First-principles data

Formula; Case; Method; Calculated energy of the lowest unoccupied state relative to the highest occupied state [eV]
orthorhombic Cd₂SnO₄; Br(O) (5-fold site), 6.25% Br; WC; 0.000